Im3̄m Ta(110) on R3̄m RbDyS₂(101̄4), coincidence cell 2 by r2SCAN+rVV10 (remark: this method failed a lab check: work of separation) -> work of separation W_sep 1.30 J/m²
F4̄3m GaAs(110) on Fm3̄m K₂SiF₆(110) by r2SCAN+rVV10 -> work of separation W_sep 0.253 J/m², minimum distance across the interface d_min 2.33 Å, interface dipole 0.747 eV
Fm3̄m Al(111) on P6₃/mmc Pm(0001) by r2SCAN+rVV10 -> work of separation W_sep 2.43 J/m², minimum distance across the interface d_min 2.92 Å, junction contact potential 0.741 eV
Fm3̄m Pt(110) on F4̄3m CuBr(110) by r2SCAN+rVV10 (remark: this method failed a lab check: work of separation) -> work of separation W_sep 1.53 J/m²
P6/mmm YSi₂(101̄1) on P4₁2₁2 MgAs₄(100) by r2SCAN+rVV10 (remark: this method failed a lab check: work of separation) -> work of separation W_sep 0.773 J/m²
Pnma Sr3SiO(010) on I4/mmm Ca4P2O(001) by r2SCAN+rVV10 -> work of separation W_sep 0.999 J/m², minimum distance across the interface d_min 2.15 Å, interface dipole -0.318 eV
Sn(100) coating on SnO(001) by r2SCAN+rVV10 (remark: this method failed a lab check: a work of adhesion's change between two substrates) -> work of separation W_sep 0.370 J/m², min(W_sep, 2γ_metal) 0.365 J/m², contact angle (CA) 113 °
P-3m1 SnS2(0001) on Fm-3m Xe(111) by r2SCAN+rVV10 -> work of separation W_sep 0.140 J/m², minimum distance across the interface d_min 3.89 Å, interface dipole 0.0665 eV
Pbcn CaNb₂O₆(100) on P4̄m2 AlGaAs₂(100) [zincblende (110)], coincidence cell 2 by r2SCAN+rVV10 -> work of separation W_sep 0.639 J/m², minimum distance across the interface d_min 1.78 Å, interface dipole -2.52 eV
I4₁md NbP(101) on C2/m BaBiO₃(101̄) by r2SCAN+rVV10 (remark: this method failed a lab check: work of separation) -> work of separation W_sep 3.21 J/m²
P-6m2 MoP(0001) on Cmcm InPO4(112), fit 2 by r2SCAN+rVV10 (remark: this method failed a lab check: work of separation) -> work of separation W_sep 2.26 J/m²
P6/mmm YB₂(101̄0) on Pnma Pt₃Ge₂(100) by r2SCAN+rVV10 -> work of separation W_sep 4.73 J/m², minimum distance across the interface d_min 2.20 Å, junction contact potential -0.452 eV
Pd(001) on GeO2(0001) (quartz structure) by r2SCAN+rVV10 (remark: this method failed a lab check: a work of adhesion's change between two substrates) -> work of separation W_sep 0.530 J/m², min(W_sep, 2γ_metal) 0.528 J/m², contact angle (CA) 138 °
I4̄ ZnGa₂Se₄(100) on Ia3̄ La₂O₃(110) by r2SCAN+rVV10 -> work of separation W_sep 0.261 J/m², minimum distance across the interface d_min 1.84 Å, interface dipole 1.30 eV
R3̄m NaInSe₂(101̄4) on I4/mmm Cs₂HgO₂(110) by r2SCAN+rVV10 -> work of separation W_sep 0.430 J/m², minimum distance across the interface d_min 2.15 Å, interface dipole 1.63 eV
I41/amd YVO4(110) on Fm-3m ScN(100) by r2SCAN+rVV10 -> work of separation W_sep 1.11 J/m², minimum distance across the interface d_min 1.75 Å, interface dipole 0.508 eV
Ia3̄ Sc₂O₃(110) on Fm3̄m HfO₂(110) by r2SCAN+rVV10 -> work of separation W_sep 3.30 J/m², minimum distance across the interface d_min 2.04 Å, interface dipole -0.369 eV
I4₁/amd YSi₂(001) on Pm3̄m TmAu(100) by r2SCAN+rVV10 -> work of separation W_sep 2.85 J/m², minimum distance across the interface d_min 2.71 Å, junction contact potential 0.811 eV
F-43m ScPdSb(110) on P42/mnm TiO2(110) by r2SCAN+rVV10 -> work of separation W_sep 1.73 J/m², minimum distance across the interface d_min 1.95 Å, interface dipole -0.785 eV
Pm3̄m TiTc(110) on Fddd TiSi₂(010) by r2SCAN+rVV10 -> work of separation W_sep 4.05 J/m², minimum distance across the interface d_min 2.29 Å, junction contact potential 0.245 eV
Pnma Cr3C2(001) on Fm-3m Cu(110), fit 2 by r2SCAN+rVV10 -> work of separation W_sep 3.67 J/m², minimum distance across the interface d_min 2.14 Å, junction contact potential 0.241 eV
Fm3̄m Ag(111) on Pm3̄m LaPd₃(111) by r2SCAN+rVV10 -> work of separation W_sep 2.44 J/m², minimum distance across the interface d_min 2.83 Å, junction contact potential 0.740 eV
Pm-3m TbMg(100) on P63mc ZnS(10-10) [4H polytype] by r2SCAN+rVV10 (remark: this method failed a lab check: work of separation) -> work of separation W_sep 2.12 J/m²
P2₁3 ZrOS(110) on I4̄2d CuInS₂(110) by r2SCAN+rVV10 -> work of separation W_sep 1.20 J/m², minimum distance across the interface d_min 2.29 Å, interface dipole 0.0877 eV